Within r²SCAN on r²SCAN+rVV10 geometries, a C atom (bonded to 3 H and Al, and to Mg of the surface) of intact adsorbed AlMe3 on bare, unpassivated (100) MgO (coverage 0.71 per nm²) is found to have a Bader charge of C (ground state) of -0.77 e, a Bader charge of C (with the core hole, counting its charge) of -1.42 e and an adsorbate's gain of Bader electrons with the core hole (which overstates the charge transfer) of 0.11.
Within r²SCAN+rVV10, the reaction MoOF4 → MoOF3* + F* on pristine (100) surface of TiN (1.16 nm² cell) is found to have a Bader charge of the reacting Ti atom at the transition state of 1.86 e, a Bader charge of the reacting Mo atom at the transition state of 1.97 e and a Bader charge of the reacting F atom at the transition state of -0.75 e.
Within r²SCAN+rVV10, an inhibitor layer of (dimethylamino)trimethylsilane (bound by SiMe3(NMe2) → SiC5H14N* + ½ H2) on bare Cu(110) (1.08 nm² cell) (remark: this method missed its lab check on layers' densities and losses) is found to have a saturation coverage (until sites run out or further molecules gain over 0.5 eV less than the first) of 1.9 molecules per nm².
Within r²SCAN+rVV10 with PBEsol's Born charges and ε∞, (N + F)-doped rutile TiO₂ (8-f.u. cell, O sites substituted with 1 N and 1 F) (lowest arrangement found, stress-free, space group Cm, the ideal rutile cell's axes a ≤ b, single domain at 0 K and fixed strain) (remark: this method missed its lab check; undoped rutile TiO2 comes out much too soft) is found to have a mean static permittivity of 121, a static permittivity along a of 99.4, a static permittivity along b of 99.4 and a static permittivity along c of 164.
Within B2GP-PLYP-D3(BJ)//ωB97X-D3(BJ), gaseous AlH2(nBu) (name: butyldihydridoaluminium) is found to have a vertical ionization energy of 9.53 eV and an adiabatic ionization energy of 8.54 eV.
Within rev-vdW-DF2, the reaction tmeda* → CH3N(CH2)CH2CH2N(CH3)CH3* + H* on Ni/Si-terminated NiSi(111) (tmeda: tetramethylethylenediamine) (remark: not checked against measurements) is found to have a reaction energy (each species adsorbed separately) of -0.37 eV.
the surface reaction CH₃CH* → CH₂CH* + H* on the Ni-terminated δ-Ni₂Si(100) surface (axes b < a < c) was studied in optB88-vdW//rev-vdW-DF2 (remark: the same calculation in rev-vdW-DF2 missed its lab check), where its activation barrier from the adsorbed reactant equals 0.43 eV.
Within PBEsol, monoclinic (P21/c) HfO2 with Sm on 12.5% of the cation sites and compensating vacancies on 3.12% of the O sites (stress-free, one quasi-random Hf28Sm4O62 cell) (remark: not checked against measurements) is found to have a shortest edge of the pseudocubic cell of 5.158 Å, a middle edge of the pseudocubic cell of 5.212 Å and a longest edge of the pseudocubic cell of 5.312 Å.
the gas-phase dissociation MgCp → Mg + Cp was studied in ωB97M-V//ωB97X-D3(BJ) (remark: not checked against measurements), where its bond dissociation energy at 0 K equals 1.71 eV.
Within RPBE ΔSCF on r²SCAN+rVV10 geometries, a C atom (bonded to H and 2 C) of intact adsorbed hexafluoroacetylacetone (enol) on O-covered Mo(110) (0.50 ML, threefold sites, 2×1) (coverage 0.89 per nm²) (remark: its lab check passed, but had no case like this; at best metastable, as a reacted form is lower) is found to have a core-level C 1s binding energy (from the Fermi level, calibrated to one measured line) of 284.18 eV.
Within PBEsol (partly with r²SCAN force constants) + T-matrix and Boltzmann transport, a H interstitial defect (Hᵢ) in GaAs (charge -1, no free-carrier scattering, 1e20 defects/cm³) (remark: the same calculation in r2SCAN missed its lab check on dopants that give free carriers; the defect's scattering is probably a little low; from a small supercell, whose images affect the defect strongly) is found to have a lattice thermal conductivity at 300 K (with only the defect's force-constant change, as if it had no mass) of 20.0 W/(m K).
IrF₂(NH₂)⁺ formation from gas-phase IrF₃(NH₂) (e⁻ + IrF₃(NH₂) → IrF₂(NH₂)⁺ + F + 2e⁻) was studied in r²SCAN-D4//ωB97X-D3(BJ) (remark: not checked against measurements), where its thermochemical threshold energy at 0 K equals 12.72 eV.
Within harmonic transition-state theory on optB88-vdW//rev-vdW-DF2, the surface reaction AlH(CH₃)₂Cl* + TiCl₃* → Ti(CH₃)Cl₃* + AlH(CH₃)Cl* on the Al-terminated γ-TiAl(110) surface (remark: the same calculation in rev-vdW-DF2 missed its lab check on barriers; a bond is so stretched that an adsorbate may be little more than its pieces) is found to have a log10 of the forward rate constant in s⁻¹ (200 °C, per site at unit coverages) of 5.9, a log10 of the forward rate constant in s⁻¹ (300 °C, per site at unit coverages) of 7.0 and a log10 of the forward rate constant in s⁻¹ (400 °C, per site at unit coverages) of 7.8.
Within r²SCAN ΔSCF, an O atom (bonded to 3 Hf at 2.03 to 2.23 Å; 2.6 Å from the defect's centre; 4.5 Å into the amorphous HfO2 from the electrode's outer plane) at an O vacancy (4.2 Å into the amorphous HfO2 from the electrode's outer plane) in a stack of TiN(001)/a-HfO₂/TiN(001) (+5.2 O/nm²) (remark: atoms' shifts narrowly missed their lab check; one small model of the interface; the stack has a lower, rebuilt form; includes a wider rearrangement of the stack; atoms move off their sites; the defect has rebonded away from its first site; the shift's zero is unsure by a few tenths of an eV) is found to have a core-level O 1s binding-energy shift (relative to the mean line 3 to 5.5 Å from the metal in the amorphous HfO2 without the defect) of 0.49 eV.
ZnEt2 adsorbed on hydroxylated α-Al2O3(0001), with 15.3 bridging OH per nm² (coverage 0.73 per nm², intact) was studied in r²SCAN+rVV10, where its deformation energy of the surface equals 0.12 eV, its deformation energy of the adsorbate equals 0.54 eV, its interaction energy of the deformed adsorbate and surface equals -1.54 eV and its nonlocal dispersion term of the adsorption energy equals -0.42 eV.
Within B3LYP-D4/C-PCM with 12 explicit outer waters, [As(C₃H₃O₄)(OH)₂] in aqueous solution (trigonal pyramidal, singlet, ligand bound by 1 carboxyl O, protonated at carboxyl O; ligand, in any protonation state: malonate) is found to have a mean bond length from As to the ligand's carboxyl O of 1.951 Å, a mean bond length from As to hydroxide of 1.779 Å, a number of hydrogen bonds donated to the outer waters of 2 and a number of hydrogen bonds accepted from the outer waters of 3.
Within rev-vdW-DF2 on r²SCAN+rVV10 geometries, one Ne atom in a-BN (sp²) (at one cell's lowest site, centred 2.9 Å from the nearest atom of the undisturbed glass, closest contact Ne to B 2.93 Å) (remark: not checked against measurements; the glass is a bond-switching model; bonds of the glass change; counted from a lower form of the glass) is found to have a solution energy (from the free gas, negative if bound) of -0.09 eV.
A Ga atom (with a share of the trapped electrons; neighbours O at 1.86, 1.88 and 1.92 Å; nearest metal Ga at 2.41 Å; 4.73 Å from the defect) at interstitial H (charge -1; as a hydroxyl; nearest metals Ga at 2.4 Å, Ga at 2.5 Å, Ga at 2.5 Å, Ga at 2.6 Å and Ga at 2.9 Å) in a-Ga₂O₃ was studied in r2SCAN (remark: not checked against measurements; a learned potential made the glass; metals trap two of the electrons, and in HSE06 such forms are almost never as stable as charge +1; without the cell's charged background, about 0.2 eV higher per unit of positive charge; with the core hole its sign may differ), where its initial-state Ga 1s binding-energy shift (relative to its element's mean in the defect-free film) equals 0.03 eV and its initial-state Ga 1s binding-energy shift (relative to the same atom without the defect) equals -0.18 eV.
Within RPBE on rescaled r²SCAN geometries, a freestanding 1.77 nm (001) film of tetragonal NbAs (I4₁md, no. 109) (12 atomic layers, unlike faces with the top one Nb-terminated, with 8.3 H atoms/nm² adsorbed in an ordered layer on the top face) (remark: functionals differ widely on its moments) is found to have a density of states at the Fermi level (per atom of the conductor) of 0.443 states/(eV atom).
the reaction 11/3 CoAl(s) + Co(CO)3(NO)(g) → 4/3 Al2O3(s) + AlN(s) + 14/3 Co(s) + 3 C(s) was studied in rev-vdW-DF2 (remark: this method missed its lab check, putting depositions too far uphill), where its electronic reaction energy equals -15.16 eV, its reaction free energy with each gas at 1 bar (200 °C) equals -13.40 eV, its reaction free energy with each gas at 1 bar (300 °C) equals -13.04 eV and its reaction free energy with each gas at 1 bar (400 °C) equals -12.68 eV.
B replacing S (B_S) in zinc-blende CdS (in the growth that favours it most, with chemical potentials relative to the elements of -0.1 eV for B and -1.61 eV for S) was studied in r²SCAN with HSE06 band edges (remark: not checked against measurements), where its formation energy with Fermi level at valence band top (charge +3) equals -0.16 eV, its formation energy with Fermi level at valence band top (charge +2) equals 1.48 eV, its formation energy with Fermi level at valence band top (charge +1) equals 2.50 eV, its formation energy with Fermi level at valence band top (charge 0) equals 4.44 eV, its formation energy with Fermi level at valence band top (charge -1) equals 5.99 eV and its formation energy with Fermi level at valence band top (charge -2) equals 8.32 eV.
Within r²SCAN+rVV10, Ca-doped SrTiO₃ perovskite (4 Ca replacing Sr per 8 f.u.) (one quasi-random cell, (001) film clamped to the lattice of SrMoO3, space group Pm, pseudocubic axes a ≤ b) (remark: not checked against measurements; for one orientation of the dopants) is found to have a lattice constant a of 3.961 Å, a lattice constant b of 3.961 Å, a lattice constant c of 3.784 Å and a volume per formula unit of 59.36 Å³.
Within HSE06, Al on Ge's site in rutile GeO2 (P42/mnm) (with the pure elements as reservoirs) (remark: not checked against measurements) is found to have a formation energy with Fermi level in mid gap of -2.92 eV, a most stable charge with Fermi level in mid gap of -1 e, a formation energy with Fermi level at valence band top (charge 0) of -1.25 eV and a formation energy with Fermi level at valence band top (charge -1) of -1.01 eV.
the gas-phase reaction CH3CH(CH3)NHCCH → CH3CHCH2 + CHCNH2 was studied in PBE0-D3(BJ) (remark: not checked against measurements), where its reaction enthalpy at 298 K equals 89.1 kJ/mol and its reaction entropy at 298 K and 1 bar equals 168 J/(mol K).
Within ωB97M-V without VV10//ωB97X-D3(BJ), gaseous B(OH)3 (name: trihydroxyborane) (remark: not checked against measurements) is found to have a mean static electronic polarizability of 4.18 Å³.
Within RPBE, cubic Al (Fm-3m, no. 225) (under a constant hydrostatic tension of 2 GPa) is found to have a lattice constant a of 4.101 Å. When Al (Fm-3m) at ambient pressure is measured, a = 4.05 Å.
Within r²SCAN-D4//ωB97X-D3(BJ), gaseous RhCl(PF3) (name: chloro(trifluorophosphine)rhodium) (remark: not checked against measurements; a ground state's spin is unsure) is found to have a vertical ionization energy of 9.54 eV, an adiabatic ionization energy of 8.65 eV, a vertical electron affinity of 2.59 eV and an adiabatic electron affinity of 2.98 eV.
the RhH(PF₃)₄(a) + H(a) → Rh(PF₃)₄(a) + H₂(a) step at the silicon-terminated (011) plane of the MnP-type phase of RhSi (indexed with b < a < c) was studied in rev-vdW-DF2, where its Rh-H distance in the transition state (breaking bond) equals 1.93 Å, its H-H distance in the transition state (forming bond) equals 0.98 Å, its magnitude of the transition state's imaginary frequency (rigid slab) equals 112 cm-1, its net Bader charge on the adsorbate in the transition state equals -0.35 e and its zero-point correction to the forward barrier equals -0.05 eV.
A B atom (in B2H5; bonded to 4 H and B) of the adsorbed product of the step Si-H* + B2H6 → Si-B2H5* + H2 on Si(100)-(2×1):H with H–Si–Si–H dimers (coverage 0.85 per nm²) was studied in r²SCAN ΔSCF on r²SCAN+rVV10 geometries (remark: its lab check passed, but had no case like this; the product may have lower forms; less sure, as electrons probably drifted into a level that the hole pulls down), where its core-level B 1s binding energy (from the vacuum level of the adsorbate-free surface, calibrated to one measured line) equals 194.74 eV.
A N interstitial defect paired with a N interstitial defect (Nᵢ–Nᵢ) in baddeleyite-type HfO₂ (charge 0, C1 symmetry) was studied in HSE06 at r²SCAN's lattice, where its bond length N-N (at the defect) equals 1.109 Å.
gaseous W(CO)(NH3) (name: ammine(carbonyl)tungsten) was studied in ωB97M-V without VV10//ωB97X-D3(BJ), where its dipole moment equals 5.82 D.
Within r²SCAN-D4//ωB97X-D3(BJ), fragmentation of a free Ti(SH) molecule into Ti⁺ + SH⁻ by inelastic electron scattering (remark: not checked against measurements) is found to have a thermochemical threshold energy at 0 K of 7.81 eV.